Calculated properties

## orthorhombic MgGeN2 (Pna21)
r2SCAN shifted to the HSE06 gap results
refractive index n (λ → ∞): 2.09
high-frequency dielectric constant ε$_{∞}$: 4.38
refractive index at 589 nm: 2.14
Δn (long-wavelength limit): 0.022
refractive-index anisotropy at 589 nm: 0.026
V-number: 31

## monoclinic Pr$_{2}$(C$_{2}$O$_{4}$)$_{3}$·6H$_{2}$O (P2$_{1}$/c)
r2SCAN+rVV10 shifted to the HSE06 gap results
refractive index n (λ → ∞): 1.60
high-frequency dielectric constant ε$_{∞}$: 2.56
refractive index at 589 nm: 1.62
Δn (long-wavelength limit): 0.112
refractive-index anisotropy at 589 nm: 0.119
V-number: 52

## orthorhombic C$_{2}$H$_{6}$ClN$_{5}$ (P2$_{1}$2$_{1}$2$_{1}$)
r2SCAN+rVV10 shifted to the HSE06 gap results
refractive index n (λ → ∞): 1.73
high-frequency dielectric constant ε$_{∞}$: 2.98
refractive index at 589 nm: 1.76
Δn (long-wavelength limit): 0.238
refractive-index anisotropy at 589 nm: 0.262
V-number: 32

## monoclinic Tl$_{2}$RbSeF (P2$_{1}$/m)
r2SCAN+rVV10 shifted to the HSE06 gap results
refractive index n (λ → ∞): 2.71
high-frequency dielectric constant ε$_{∞}$: 7.33
refractive index at 589 nm: 3.37
Δn (long-wavelength limit): 0.537
refractive-index anisotropy at 589 nm: 1.025
direct absorption onset at α = 1 μm⁻¹: 1.56 eV

## CaZn3O4 (Amm2)
r2SCAN shifted to the HSE06 gap results
refractive index n (λ → ∞): 1.93
high-frequency dielectric constant ε$_{∞}$: 3.74
refractive index at 589 nm: 2.00
Δn (long-wavelength limit): 0.037
refractive-index anisotropy at 589 nm: 0.038
V-number: 14

## Gd2O2ICl (P4mm)
r2SCAN+rVV10 shifted to the HSE06 gap results
refractive index n (λ → ∞): 2.06
high-frequency dielectric constant ε$_{∞}$: 4.25
refractive index at 589 nm: 2.10
Δn (long-wavelength limit): 0.070
refractive-index anisotropy at 589 nm: 0.074
V-number: 35

## monoclinic Fe$_{2}$SrF$_{6}$ (C2/m)
r2SCAN+U shifted to the HSE06 gap results
refractive index n (λ → ∞): 1.48
high-frequency dielectric constant ε$_{∞}$: 2.19
refractive index at 589 nm: 1.49
Δn (long-wavelength limit): 0.013
refractive-index anisotropy at 589 nm: 0.014
V-number: 70

## triclinic Ag$_{3}$Mo$_{3}$O$_{13}$As (P-1)
r2SCAN shifted to the HSE06 gap results
refractive index n (λ → ∞): 2.26
high-frequency dielectric constant ε$_{∞}$: 5.10
refractive index at 589 nm: 2.39
Δn (long-wavelength limit): 0.129
refractive-index anisotropy at 589 nm: 0.166
V-number: 11

## trigonal IrZnF$_{6}$ (P-31c)
r2SCAN shifted to the HSE06 gap results
refractive index n (λ → ∞): 1.70
high-frequency dielectric constant ε$_{∞}$: 2.89
refractive index at 589 nm: 1.73
Δn (long-wavelength limit): 0.032
refractive-index anisotropy at 589 nm: 0.045
direct absorption onset at α = 1 μm⁻¹: 3.22 eV

## triclinic C$_{10}$H$_{12}$N$_{6}$O$_{4}$S$_{2}$ (P-1)
r2SCAN+rVV10 shifted to the HSE06 gap results
refractive index n (λ → ∞): 1.77
high-frequency dielectric constant ε$_{∞}$: 3.13
refractive index at 589 nm: 1.81
Δn (long-wavelength limit): 0.355
refractive-index anisotropy at 589 nm: 0.400
V-number: 25

## hexagonal FeNa$_{6}$S$_{4}$ (P6$_{3}$mc)
r2SCAN shifted to the HSE06 gap results
refractive index n (λ → ∞): 1.87
high-frequency dielectric constant ε$_{∞}$: 3.50
refractive index at 589 nm: 1.94
Δn (long-wavelength limit): 0.026
refractive-index anisotropy at 589 nm: 0.052
direct absorption onset at α = 1 μm⁻¹: 2.45 eV

## orthorhombic Tl$_{2}$RbF$_{3}$ (Pmc2$_{1}$)
r2SCAN+rVV10 shifted to the HSE06 gap results
refractive index n (λ → ∞): 1.98
high-frequency dielectric constant ε$_{∞}$: 3.90
refractive index at 589 nm: 2.07
Δn (long-wavelength limit): 0.079
refractive-index anisotropy at 589 nm: 0.099
V-number: 14

## RbPuGeS3 (P21/m)
r2SCAN+rVV10 shifted to the HSE06 gap results
refractive index n (λ → ∞): 2.47
high-frequency dielectric constant ε$_{∞}$: 6.10
refractive index at 589 nm: 2.69
Δn (long-wavelength limit): 0.534
refractive-index anisotropy at 589 nm: 0.832
direct absorption onset at α = 1 μm⁻¹: 1.60 eV

## EuBr2 (P4/n)
r2SCAN+rVV10 shifted to the HSE06 gap results
refractive index n (λ → ∞): 1.88
high-frequency dielectric constant ε$_{∞}$: 3.54
refractive index at 589 nm: 1.93
Δn (long-wavelength limit): 0.016
refractive-index anisotropy at 589 nm: 0.017
V-number: 26

## monoclinic UPb$_{2}$Cs$_{3}$S$_{6}$ (C2/m)
r2SCAN+rVV10 shifted to the HSE06 gap results
refractive index n (λ → ∞): 2.39
high-frequency dielectric constant ε$_{∞}$: 5.73
refractive index at 589 nm: 2.57
Δn (long-wavelength limit): 0.189
refractive-index anisotropy at 589 nm: 0.269
direct absorption onset at α = 1 μm⁻¹: 2.75 eV

## AgCuInF6 (C2/c)
r2SCAN shifted to the HSE06 gap results
refractive index n (λ → ∞): 1.55
high-frequency dielectric constant ε$_{∞}$: 2.41
refractive index at 589 nm: 1.58
Δn (long-wavelength limit): 0.073
refractive-index anisotropy at 589 nm: 0.097
V-number: 20

## Co2ScSbO6 (R3)
r2SCAN+U shifted to the HSE06 gap results
refractive index n (λ → ∞): 2.02
high-frequency dielectric constant ε$_{∞}$: 4.08
refractive index at 589 nm: 2.07
Δn (long-wavelength limit): 0.045
refractive-index anisotropy at 589 nm: 0.050
V-number: 31

## tetragonal HgRb$_{2}$F$_{4}$ (I4/mmm)
r2SCAN shifted to the HSE06 gap results
refractive index n (λ → ∞): 1.53
high-frequency dielectric constant ε$_{∞}$: 2.34
refractive index at 589 nm: 1.55
Δn (long-wavelength limit): 0.005
refractive-index anisotropy at 589 nm: 0.008
V-number: 41

## SnMnNa2Cl6 (R3, rhombohedral)
r2SCAN+U+rVV10 shifted to the HSE06 gap results
refractive index n (λ → ∞): 1.87
high-frequency dielectric constant ε$_{∞}$: 3.51
refractive index at 589 nm: 1.93
Δn (long-wavelength limit): 0.003
refractive-index anisotropy at 589 nm: 0.001
V-number: 20

## monoclinic In$_{2}$Ba$_{3}$Sb$_{4}$ (C2/c)
r2SCAN+rVV10 shifted to the HSE06 gap results
refractive index n (λ → ∞): 3.31
high-frequency dielectric constant ε$_{∞}$: 11.0
refractive index at 589 nm: 4.26
Δn (long-wavelength limit): 0.281
refractive-index anisotropy at 589 nm: 0.626
direct absorption onset at α = 1 μm⁻¹: 1.41 eV

## tetragonal Ca$_{2}$Fr$_{3}$H$_{7}$ (I4/mmm)
r2SCAN shifted to the HSE06 gap results
refractive index n (λ → ∞): 1.80
high-frequency dielectric constant ε$_{∞}$: 3.24
refractive index at 589 nm: 1.85
Δn (long-wavelength limit): 0.002
refractive-index anisotropy at 589 nm: 0.004
V-number: 19

## cubic CdRa$_{2}$PoO$_{6}$ (Fm-3m)
r2SCAN shifted to the HSE06 gap+SOC results
refractive index n (λ → ∞): 2.31
high-frequency dielectric constant ε$_{∞}$: 5.35
refractive index at 589 nm: 2.26
direct absorption onset at α = 1 μm⁻¹: 1.12 eV
computed optical absorption onset relative to E$_{g}$: 0.33 eV
direct absorption onset at α = 10 μm⁻¹: 2.85 eV

## MnSb2O6 (P321)
r2SCAN+U shifted to the HSE06 gap results
refractive index n (λ → ∞): 1.97
high-frequency dielectric constant ε$_{∞}$: 3.87
refractive index at 589 nm: 2.02
Δn (long-wavelength limit): 0.041
refractive-index anisotropy at 589 nm: 0.039
direct absorption onset at α = 1 μm⁻¹: 3.00 eV

## triclinic Ni$_{6}$Na$_{5}$O$_{12}$ (P1)
r2SCAN+U shifted to the HSE06 gap results
refractive index n (λ → ∞): 2.34
high-frequency dielectric constant ε$_{∞}$: 5.47
refractive index at 589 nm: 2.68
Δn (long-wavelength limit): 0.497
refractive-index anisotropy at 589 nm: 0.658
direct absorption onset at α = 1 μm⁻¹: 2.11 eV